Simulation summary

Q: What does CHGNet 0.3.0 (machine-learned potential) give for Hg2SSe [P-4m2, no. 115] (same cell size and shape as Cd2SSe)?
A: The elastic tensor component C44 is 12.85 GPa, the Poisson's ratio ν_H in the Hill approximation is 0.436, the v_L (polycrystal) is 2.857 km s⁻¹, the transverse sound velocity v_t of the polycrystalline aggregate is 0.962 km s⁻¹ and the Debye temperature from elastic constants is 107.4 K.